DFT results

At the r2SCAN ΔSCF on r2SCAN+rVV10 geometries level, a Si atom (in H7NSi3; bonded to 3 H and N) of reacted trisilylamine (split into H7NSi3 (on N) and 2 × H (on Ga)) on clean GaN(10-10) surface (coverage 1.01 per nm²) (remark: not checked against measurements; other products may be lower) shows a Si 2p3/2 binding energy shift relative to Si bonded to 3 H and N in gas-phase SiH3(NSi2H6) of -0.60 eV, an initial-state term of the Si 2p3/2 core-level shift versus Si with 3 H and N neighbours in SiH3(NSi2H6) vapour of 0.54 eV and a screening contribution to the Si 2p3/2 CLS relative to gas-phase SiH3(NSi2H6) (Si bonded to 3 H and N) of -1.14 eV.